Calculated properties

* an extra Rh atom in amorphous TeO2, charge +1, Fermi level at mid-gap, mean over cells' lowest sites: DD-PBE0 on r2SCAN geometries (remark: not checked against measurements; a learned potential made the glass) solution energy with a gas-phase Rh atom as reference -3.89 eV
* Ru2Al3 (I4/mmm), Sc on Al's site, the lowest of the inequivalent sites: PBEsol on r2SCAN geometries (remark: not checked against measurements) dissolution energy of Sc with elemental bulk Sc and Al as reference states 0.04 eV
* gallium interstitial in amorphous Ta3N5, in charge state +3, E_F = (E_VBM + E_CBM)/2, averaged over the most favourable site per cell: DFT (r2SCAN) (remark: not checked against measurements; a learned potential made the glass) solution energy with respect to elemental bulk Ga -1.86 eV, solution energy with a gas-phase Ga atom as reference -4.70 eV
* an extra Co atom in amorphous Y2O3, charge +2, Fermi level at mid-gap, mean over cells' lowest sites: r2SCAN+rVV10 on r2SCAN geometries (remark: not checked against measurements; a learned potential made the glass; the glass settled further in some cells) solution energy with respect to elemental bulk Co 0.73 eV, solution energy with a gas-phase Co atom as reference -4.17 eV
* TaN (tantalum nitride) (P-62m, hexagonal), gallium interstitial: optB86b-vdW on r2SCAN geometries (remark: not checked against measurements; may not be converged with the cell's size; it pushes an atom of N off its site) Ga defect formation energy (reference: elemental bulk Ga) 7.66 eV
* MoN (molybdenum mononitride) (Pnma, orthorhombic), iron incorporated on the molybdenum sublattice: optB86b-vdW on r2SCAN geometries (remark: not checked against measurements; the perfect host can distort, which makes this less sure) dissolution energy of Fe with elemental bulk Fe and Mo as reference states 1.17 eV
* tin interstitial in amorphous Zr2Al2O7, in charge state +3, E_F = (E_VBM + E_CBM)/2, averaged over the most favourable site per cell: HSE06 on r2SCAN geometries (remark: not checked against measurements; a learned potential made the glass) solution energy with a gas-phase Sn atom as reference -1.38 eV
* HfB2 (hafnium diboride) (P6/mmm, hexagonal), nitrogen interstitial, energetically preferred site, N with 2 neighboring B, referenced to N2 gas: RPBE on rescaled r2SCAN geometries (remark: not checked against measurements) E_sol (no ZPE) 3.97 eV, zero-point-corrected dissolution energy (zero-point term from r²SCAN) 4.02 eV
* Ti5Si3 (P63/mcm), Cd on Si's site, rich limits set by the pure elements or spontaneous vacancies, ignoring other compounds: DFT (r2SCAN) (remark: not checked against measurements) Cd impurity formation energy in the Ti-rich limit, referenced to bulk Cd 0.83 eV, Cd impurity formation energy in the Si-rich limit, referenced to bulk Cd 3.00 eV
* Pd2Si (P-62m), Mn on Pd's site, the lowest of the inequivalent sites: PBEsol on r2SCAN geometries (remark: not checked against measurements) dissolution energy of Mn with elemental bulk Mn and Pd as reference states 1.15 eV
* Re (rhenium) (P63/mmc, hexagonal), manganese substitutional: DFT (r2SCAN) (remark: not checked against measurements) Mn defect formation energy (reference: elemental bulk Mn) 0.36 eV
* an extra In atom in amorphous Y2O3, charge +2, Fermi level at mid-gap, mean over cells' lowest sites: r2SCAN+rVV10 on r2SCAN geometries (remark: not checked against measurements; a learned potential made the glass; the glass settled further in some cells) solution energy with respect to elemental bulk In 0.86 eV, solution energy with a gas-phase In atom as reference -1.79 eV